DFT results

- CoAl (R-3m), (10-10) surface, 5.4 Å film: PBEsol work function Φ 4.29 eV
- VMoS2Se2 (#187), neutral vacancy on the vanadium sublattice, 24-atom host supercell, chemical potentials taken from the elemental phases: LDA (remark: doubtful: it includes the strain energy of another functional's geometry) defect formation energy 5.58 eV